First-principles data

r2SCAN on r2SCAN+rVV10 geometries gives a surface Hf atom (bonded to 6 O, and to Cl of the adsorbate; 1.6 Å below the adsorbate-free surface's top heavy atom; one of 2 alike) beside intact adsorbed AlCl3 on hydroxylated monoclinic HfO2(-111), with 2.3 terminal OH and 2.3 bridging OH per nm² (coverage 0.76 per nm²) a Bader charge of Hf (ground state) of 2.65 e and a Bader charge of Hf (with the core hole, counting its charge) of 2.77 e.